With r2SCAN, we obtain for the (010) facet of Mg3Zn3Ga2 [Cmcm] (thickness t = 10.2 Å) a surface energy of 0.76 J/m2. With PBEsol, we obtain for the (100) facet of Mn5Co [Cmmm] (thickness t = 3.5 Å) a surface energy of 3.57 J/m2. Calculations on the (100) facet of Rb4GaI5 [I4] (thickness t = 16.9 Å) with SG4 (remark: doubtful: it includes the strain energy of another functional's geometry) yield a surface energy of 0.08 J/m2. Calculations on the (110) surface of Co2ZnSi [P4/mmm] (7.6 Å film) with LDA (remark: doubtful: it includes the strain energy of another functional's geometry) yield a surface energy of 2.32 J/m2.